DD-r2SCAN run on rutile GeO₂, Ir_Ge defect, net spin moment: 1 μB for charge 0, 0 μB for charge -1 (remark: such values missed their lab check) finished: vertical emission energy if radiative (electron capture at charge 0) = 0.87 eV, vertical photoionization energy (electron release from charge -1) = 2.44 eV, vertical emission energy if radiative (hole capture at charge -1) = 2.56 eV, vertical photoionization energy (hole release from charge 0) = 4.13 eV
r2SCAN-D4//ωB97X-D3(BJ) run on the gas-phase oxidative addition Mo(C6H6)(CO)2 + HI → MoH(C6H6)I(CO)2 (remark: the same calculation in ωB97M-V missed its lab check on transition metals' reaction enthalpies; the path may end in a higher isomer of the product) finished: reaction enthalpy at 298 K = -185.0 kJ/mol
LC-ωPBE run on SiO₂ layer on Si₀.₅Ge₀.₅(001) strained to match silicon in-plane, Si dangling bond (backed by two Si and one Ge, a centre of the Pb family) near the interface, 0.9 Å into the Si0.5Ge0.5 from interface 1, total charge 0, reaction: Si• + HCl → Si-Cl + H (remark: one path at one site in one model; the released atom ends up bonded, not free; the products have a lower arrangement; not checked against measurements) finished: energy of the final state relative to the neutral dangling bond alone and HCl in the gas = 0.27 eV
r2SCAN+rVV10//rev-vdW-DF2 run on CHCH₂NH₂(ads) → CCH₂NH₂(ads) + H(ads) on CoSi₂(110) with mixed Co/Si termination (remark: not checked against measurements) finished: reaction energy (each species adsorbed separately) = 0.64 eV
r2SCAN on r2SCAN+rVV10 geometries run on a free-standing (001) film of 6 cation layers cut from monoclinic (P21/c) HfO2, 2×1 cell, bare, doped with 1 Zr for Hf per 53 Å² cell, dopants in the second cation layer (remark: not checked against measurements) finished: solution energy (taking up monoclinic ZrO2 and giving off monoclinic HfO2) = -0.012 eV per Zr, change on doping in the vacuum-level step (face near the dopants minus far face) = -0.02 eV
r2SCAN+rVV10//rev-vdW-DF2 run on the reaction Zr(CH3)2* → Zr(CH2)(CH3)* + H* on Si-terminated ZrSi2(021) (axes c < a < b) (remark: this method puts whole depositions too far uphill) finished: reaction energy (each species adsorbed separately) = -0.84 eV
DFT-PBEsol run on adsorbed magnesium cluster of 5 atoms on clean ZrN(100), prior to any reaction with the substrate (remark: the same calculation in r2SCAN+rVV10 missed its lab check; a larger cell may hold a lower, longer shape) finished: energy of the heaped or upright form less the flat-lying form = 0.76 eV
HSE06 on r2SCAN geometries run on amorphous Ga-Zn oxide (Ga:Zn = 2:1), O atom (bonded to 2 Ga and 1 Zn at 1.87 to 2.00 Å), defect-free, quenched sample 8 (remark: such values missed their lab check; a learned potential made the glass) finished: quadrupole coupling C_Q of ¹⁷O = 2.91 MHz
DFT-r2SCAN run on In-Zn-O in the amorphous phase (In:Zn at. ratio 5:1), O atom (bonded to 3 In; to 4 In without the defect; 2.59 Å from the defect) at an O vacancy (charge +2; the missing O was bonded to 2 In and 1 Zn; nearest metals Zn at 2.1 Å, In at 2.5 Å, In at 2.5 Å, Zn at 2.6 Å and In at 3.4 Å) (remark: not checked against measurements; a learned potential made the glass; without the cell's charged background, about 0.2 eV higher per unit of positive charge; with the core hole its sign may differ) finished: initial-state O 1s binding-energy shift (relative to its element's mean in the defect-free film) = -0.08 eV, initial-state O 1s binding-energy shift (relative to the same atom without the defect) = -0.05 eV
DFT-r2SCAN run on Cl on an interfacial Si site (coincidence interface, Si-terminated CoSi₂(111) / Ta-terminated WC-type TaN(0001)), preferred site, area per solute 0.86 nm², surface cell ratio 7:12, relative rotation 10.9°, residual TaN strain -2.2% / -2.2% (remark: an idealized interface, with no sites tried inside the TaN) finished: shortest Cl-Co distance from the solute = 2.18 Å, shortest Cl-Ta distance from the solute = 2.34 Å, shortest Cl-Si distance from the solute = 2.67 Å, Bader charge of the Cl solute = -0.73 e, Voronoi volume of the Cl solute = 14.2 Å³
PBE0-D3(BJ)//ωB97X-D3(BJ) run on gas-phase abstraction Ru(acac)3 + OH → Ru(CH3C(O)CHC(CH2)O)(acac)2 + H2O, acac: acetylacetonate (remark: the same calculation in ωB97M-V missed its lab check on transition metals' reaction enthalpies) finished: reaction enthalpy at 298 K = -106.4 kJ/mol
a collision-limit estimate on ωB97M-V//PBE0-D3(BJ) run on gas-phase reaction [Zr(vinyl)4]2 → 2 Zr(vinyl)4 (remark: not checked against measurements; at the collision or kT/h limit) finished: log10 of an upper bound on the high-pressure rate constant in s⁻¹ (300 °C) = 13.1
DFT-r2SCAN run on PtAl2 (space group Fm-3m), P trapped at a vacancy of Al, P next to 4 Pt and 6 Al finished: shortest P-Pt distance = 2.48 Å, shortest P-Al distance = 2.98 Å, distance of P from the nearest ideal Al site (a vacated one) = 0.00 Å
DFT-r2SCAN run on Si2N2O (space group Cmc21), P migration by the interstitial mechanism, path: the lowest for long-range travel along one line, charge +1 (remark: not checked against measurements) finished: migration barrier = 0.95 eV, migration volume (positive if pressure raises the barrier) = -1.5 Å³, slope of the migration barrier with tensile biaxial strain in the (001) plane = 16 meV/%, slope of the migration barrier with tensile strain under uniaxial stress along [100] = 20 meV/%
r2SCAN on r2SCAN+rVV10 geometries run on ZnSnO₃ with an amorphous structure, reaction Zn-O + NH3 → Zn-NH2 + H-O of one molecule with one Zn-O bond, reaction at one typical 2.09 Å bond, where the attacked Zn has 4 O ligands and the departing O binds 2 Sn and 1 Zn at 95° and 140° to that bond (remark: barely checked against measurements; a learned potential made the glass; other bonds change too; probably about 0.2 eV too low, to judge by coupled cluster on molecules; the search is unsure in glasses with a metal) finished: transition-state energy (relative to the free gas and the empty glass) = 2.27 eV, activation barrier (from the molecule's lowest state beside the bond) = 0.64 eV
DD-RSH-CAM run on ordered Mg₀.₅Zn₀.₅Se (space group P-4m2, No. 115), Ti_Mg defect, chemically ordered alloy (remark: this method missed its lab check on levels) finished: zero phonon line (hole capture at charge 0) = 1.98 eV, relaxation energy (hole capture at charge 0) = 0.46 eV, mean phonon energy (hole capture at charge 0) = 27 meV, lower bound on the Huang Rhys factor (hole capture at charge 0) = 17.2, classical barrier to nonradiative capture (hole capture at charge 0) = 1.28 eV, emission peak if radiative (hole capture at charge 0) = 1.53 eV
r2SCAN+rVV10 run on ordered Ga₀.₅Al₀.₅Sb (space group P-4m2, No. 115), Cu_Al defect, chemically ordered alloy finished: Bader charge of the Cu atom (defect charge -1) = -0.02 e, Bader charge of the Cu atom (defect charge -2) = -0.04 e
r2SCAN+rVV10 run on α-cristobalite SiO2(101) with 4.9 single silanols per nm², reaction O-H* + Al(OiPr)3 → O-Al(OiPr)2* + iPrOH (first ligand exchange), 1.63 nm² cell (remark: not checked against measurements) finished: adsorption energy before reaction (negative if bound) = -2.19 eV, reaction energy (from the separated reactants to the separated products) = -1.72 eV, reaction energy (from the separated reactants to the separated products, at the best site found) = -1.91 eV, reaction energy (from the separated reactants to the adsorbed products, before desorption) = -2.73 eV, desorption energy of the gaseous product = 1.00 eV
HSE06 (partly with r2SCAN force constants) + T-matrix and Boltzmann transport run on zinc-blende GeSi (space group F-43m), interstitial Cr, ordered model, charge +1, 5 unpaired electrons, no free-carrier scattering, 1e20 defects/cm³ (remark: the same calculation in r2SCAN missed its lab check on dopants that give free carriers; leaves out scattering by the defect's spin or reorientation; the real, disordered material conducts heat much less well) finished: lattice thermal conductivity at 300 K (free paths limited by boundaries to 20 nm) = 8.51 W/(m K), lattice thermal conductivity at 300 K (free paths limited by boundaries to 100 nm) = 18.5 W/(m K), lattice thermal conductivity at 300 K (free paths limited by boundaries to 1000 nm) = 35.8 W/(m K)
BEEF-vdW on rev-vdW-DF2 geometries run on H-terminated (111) face of diamond, one H on every top C atom, ordered monolayer of the alkene C14H28 (C-H* + R-CH=CH2 → C-CH2CH2R*, R = dodecyl), coverage 3.65 molecules nm⁻², 1 per surface cell (remark: not checked against measurements) finished: reaction energy per molecule (from the uncoated surface and the gas, negative if favourable) = -0.65 eV
HSE06 (partly with r2SCAN force constants) + T-matrix and Boltzmann transport run on monoclinic HfO2 (space group P21/c), Se on O's site, threefold O site, neutral, Se relaxed off the site, 1e20 defects/cm³ (remark: the same calculation in r2SCAN missed its lab check; the host's anharmonic force constants fit less well than usual) finished: mean phonon-defect scattering rate from the force-constant change alone (1.5 THz) = 3.8 ns⁻¹, mean phonon-defect scattering rate from the force-constant change alone (2 THz) = 17 ns⁻¹, mean phonon-defect scattering rate from the force-constant change alone (3 THz) = 69 ns⁻¹, mean phonon-defect scattering rate from the force-constant change alone (4 THz) = 78 ns⁻¹, mean phonon-defect scattering rate from the force-constant change alone (6 THz) = 130 ns⁻¹, mean phonon-defect scattering rate from the force-constant change alone (8 THz) = 130 ns⁻¹
r2SCAN+rVV10//rev-vdW-DF2 run on SiCl₂N(CH₃)₂* → N(CH₃)₂* + SiCl₂* on HfSi(210) (Si-term., b < c < a) (remark: not checked against measurements) finished: reaction energy (each species adsorbed separately) = 0.52 eV
harmonic transition-state theory on rev-vdW-DF2 run on the reaction CH3CH(CH3)OH* → CH3CH(CH2)OH* + H* on Ru(0001) precovered with 1.3 dmbd per nm², 1.59 nm² cell, dmbd: 2,3-dimethylbutadiene (remark: this method missed its lab check on clean surfaces' barriers; any barrier to entering the layer is left out; may be too fast, as any rise to the separated fragments isn't counted) finished: log10 of the reaction probability per collision from the gas (300 °C, if the layer doesn't block it) = -3.1
PBE0-D3(BJ)/SMD//B3LYP-D4 run on OH⁻ attack on a Si(OH)₃-OSi(OSiH₃)₃ cluster representing SiO₂ with Si–O bond rupture in aqueous medium, microsolvated by 3 extra waters, 1 mol/L etchant, associative route (remark: this method missed its lab check; the change with temperature is unreliable) finished: log10 of the Eyring rate per bond in s⁻¹ (80 °C, 1 mol/L of etchant) = 3.8
ωB97X-D3(BJ) run on entrance-channel complex of the gas-phase WCl₅ + Si(OSiH₃)₃ → WCl₄ + SiCl(OSiH₃)₃ reaction, triplet; second reactant: a molecular model of an E′ centre, which is a threefold Si with an unpaired electron; surface modeled: silica finished: entropy at 298 K and 1 bar relative to the separated reactants = -221.3 J/(mol K), W-O distance (additional bond between the two reactants) = 2.25 Å, W-O Mayer bond order (additional bond between the two reactants) = 0.28, total Hirshfeld charge on the first reactant's atoms = 0.01 e, net spin population on the first reactant's atoms = 0.99
PBE0-D3(BJ)//ωB97X-D3(BJ) run on gas-phase ion-pair formation e⁻ + CoEt(CO)4 → CoEt(CO)3⁻ (rearranged) + CO⁺ + e⁻ (remark: not checked against measurements; the double hybrid and the other functionals disagree) finished: thermochemical threshold energy at 0 K = 13.63 eV
LC-ωPBE-D3(BJ)/SMD//B3LYP-D4 with no outer waters run on aqueous conversion of [Hf(H3SiO4)2(H2O)6]²⁺ (dodecahedral, singlet, ligand bound by 2 O, protonated at O ×6) to [Hf(H3SiO4)2(H2O)5]²⁺ (pentagonal bipyramidal, singlet, ligand bound by 2 O, protonated at O ×6), balanced by liquid water; ligand, in any protonation state: silicate (remark: not checked against measurements) finished: standard Gibbs energy change at 25 °C = -20.9 kJ/mol
DFT-PBEsol run on tetragonal (P42/nmc) Hf0.5Zr0.5O2 with Y on 3.12% of the cation sites and P on 3.12% of the cation sites, stress-free, one quasi-random Hf15Zr15YPO64 cell (remark: not checked against measurements) finished: theoretical band gap (counting any defect levels) = 4.2 eV
LAK on r2SCAN geometries run on In-Zn-O in the amorphous phase (In:Zn at. ratio 1:2), Zn atom (bonded to 4 O; 2.65 Å from the defect) at interstitial H (charge -1; as a hydroxyl; nearest metals Zn at 2.7 Å, In at 2.7 Å, Zn at 2.8 Å, Zn at 3.1 Å and Zn at 3.1 Å) (remark: such values missed their lab check; a learned potential made the glass; it may ionize in a larger cell; metals trap two of the electrons, and in HSE06 such forms are almost never as stable as charge +1; includes a lasting rearrangement of the glass; the sign means little, as η is near 1) finished: quadrupole coupling C_Q of ⁶⁷Zn = 22.8 MHz
B3LYP-D4/C-PCM run on first transition state in the aqueous cleavage of the Si-Si bond of Si(OH)F-Si on an edge of a ten-atom cage cut from silicon and capped with H, as on a (100) face (a cluster model of silicon) by water (helped by H3PO4), 3 further explicit waters, etchant at 1 mol/L, associative path; at this point: Si-O forms and H transfer finished: Si-Si distance (bond to the leaving group) = 2.357 Å, magnitude of the imaginary frequency = 576 cm-1, Si-O distance (forming bond) = 1.968 Å, angle between the forming bond and the bond to the leaving group = 93 degrees
r2SCAN+rVV10 run on Si-rich hydrogenated amorphous silicon nitride (a-SiN:H, 13 at.% H, Si₅₂N₅₆H₁₆ supercell), one N2 molecule, at rest in the deepest energy well of a single cell, centered 2.24 Å from the closest atom of the undisturbed matrix, with a closest contact of 2.14 Å between N and H (remark: the glass is a bond-switching model; for the intact gas, which may also react with the glass) finished: harmonic wavenumber of the guest with the glass held still (highest mode) = 2460 cm-1, harmonic wavenumber of the guest with the glass held still (2nd highest mode) = 210 cm-1, harmonic wavenumber of the guest with the glass held still (3rd highest mode) = 200 cm-1, harmonic wavenumber of the guest with the glass held still (4th highest mode) = 180 cm-1, harmonic wavenumber of the guest with the glass held still (5th highest mode) = 160 cm-1, harmonic wavenumber of the guest with the glass held still (6th highest mode) = 100 cm-1
DFT-r2SCAN run on diffusion of the interstitial C along the coincidence interface of tetragonal MoSi2(110) with Ti-terminated TiN(111), matched at 4:9 surface cells, rotated by 0.1°, TiN strained by 0.9% and 0.6% (remark: this method missed its lab check; an idealized interface) finished: migration barrier (along [-111]) = 2.22 eV, migration barrier (in the plane, perpendicular to [-111]) = 2.22 eV, migration barrier in the easiest direction minus the bulk's = 1.70 eV, migration barrier in the easiest direction minus the bulk's, plus the segregation energy = -1.98 eV